K4La3BiS8 (R-3m)
functional: HSE
computed E$_{g}$ (with SOC): 2.94 eV

triclinic C$_{10}$H$_{24}$Ga$_{2}$I$_{6}$P$_{2}$ (P$\bar{1}$)
functional: r²SCAN+rVV10
energy separation between the two highest valence bands: 0.03 eV